Calculated properties

TiWGeSi3 in P4mm; PET-OMAD-S (machine-learned potential); formation energy per atom: -0.4 eV/atom
Ba$_2$RuRhPb$_2$ intermetallic in #115; AM05+SOC (remark: doubtful: it includes the strain energy of another functional's geometry); formation energy per atom: -0.2 eV/atom
Zr$_4$RhGe (zirconium rhodium germanide) in #97; DFT (LDA); formation energy per atom: -0.7 eV/atom
CoC$_2$N$_2$S$_2$ in #12; DFT-HSE06 (remark: doubtful: it includes the strain energy of another functional's geometry); formation energy per atom: 0.0 eV/atom; vs measured: formation enthalpy = 24.2 kcal/mol (298 K, thiocyanate)
PbCd$_5$Te$_3$S$_3$ in #1; PET-OMAD-S (machine-learned potential); formation energy per atom: -0.4 eV/atom
In$_2$AlGaSbAs$_3$ in #8; rev-vdW-DF2; formation energy per atom: -0.2 eV/atom
YPt$_3$P (yttrium platinum phosphide) in #99; DFT-HSE06; formation energy per atom: -1.2 eV/atom
Pd2SiGe2 in Cm; PET-OMat-S (machine-learned potential); formation energy per atom: -0.2 eV/atom
Y6InBiO2 in Fm-3m; DFT-PBEsol; formation energy per atom: -1.5 eV/atom
ZrInSe in P4/nmm; DFT-HSE06; formation energy per atom: -0.9 eV/atom
Sc$_3$Pt$_2$Ga intermetallic in #123; DFT-HSE06; formation energy per atom: -1.2 eV/atom
LiCuAl$_2$Se$_4$ (lithium copper aluminum selenide) in #82; DFT-HSE06; formation energy per atom: -1.0 eV/atom
CrCu3Te2Se2 in Cmm2; DFT-PBEsol; formation energy per atom: -0.2 eV/atom
SrOs$_2$O$_6$ (strontium osmium oxide) in #162; DFT-PBEsol; formation energy per atom: -1.5 eV/atom
AgSn$_2$Sb (silver tin antimonide) in #166; DFT-r2SCAN; formation energy per atom: 0.1 eV/atom
SrNiCuZn intermetallic in #160; rVV10; formation energy per atom: -0.2 eV/atom
AuInSn intermetallic in #166; DFT-PBEsol; formation energy per atom: -0.2 eV/atom
CsNaIn$_2$Si$_2$ (cesium sodium indium silicide) in #99; GAM; formation energy per atom: 0.3 eV/atom
Ba$_2$AlGa$_3$Se$_8$ (barium aluminum gallium selenide) in #6; DFT-PBEsol; formation energy per atom: -1.1 eV/atom
Ba3SrTa2O9 in P-3m1; DFT-PBEsol; formation energy per atom: -3.1 eV/atom
TaWMo$_2$Si$_8$ (tantalum tungsten molybdenum silicide) in #47; DFT-PBEsol; formation energy per atom: -0.5 eV/atom
RuPtCuAl3 in I4/mmm; DFT-r2SCAN; formation energy per atom: -0.7 eV/atom
BaZnGaSi2 in I-4m2; DFT-HSE06 (remark: doubtful: it includes the strain energy of another functional's geometry); formation energy per atom: -0.3 eV/atom
Ta6C5 in C2/m; DFT-HSE06 (remark: doubtful: it includes the strain energy of another functional's geometry); formation energy per atom: -0.8 eV/atom